Calculated properties

The reaction Si-CH3 + HBr → Si-Br + CH4 of one molecule with one Si-CH3 bond in a-SiCN:H with 39 at.% H (modeled as Si36N22C28H54) (at one 1.87 Å bond picked for a low product, with the attacked Si bonded to 2 N and 2 C, and the leaving C to 3 H and 1 Si at angles of 110°, 111° and 113° to the bond, in the product) was studied in r2SCAN+rVV10 (remark: the glass is a bond-switching model), where its distance from the attacked Si to the molecule's Br equals 2.28 Å.
The reaction Si-CH3 + HBr → Si-Br + CH4 of one molecule with one Si-CH3 bond in OSG network (SiCOH) of composition Si27C18O45H54 with 1.5 silicon atoms per CH3 group (product geometry, one site chosen for a low TS energy (before reaction: bond length 1.83 Å, Si under attack bound to 3 O and 1 C, departing C bound to 3 H and 1 Si at 110°, 110° and 113° from the bond)) was studied in r2SCAN+rVV10 (remark: the glass is a bond-switching model), where its distance from the attacked Si to the molecule's Br equals 2.20 Å.